Calculated properties

| compound | case | theory | remark | core-level Ru 3d5/2 binding energy (from the Fermi level, calibrated to one measured line) [eV] | core-level Ru 3d5/2 binding-energy shift (relative to the substrate's own line) [eV] |
|---|---|---|---|---|---|
| O(2×2)/Ru(0001) surface with hcp-site O at 1/4 ML coverage | surface Ru atom (bonded to 9 Ru, and to N of the adsorbate; 1.2 Å below the adsorbate-free surface's top heavy atom) beside intact adsorbed tBuNH2, at a coverage of 0.99/nm² | RPBE ΔSCF on r²SCAN+rVV10 geometries | its lab check passed, but had no case like this | 279.71 | -0.29 |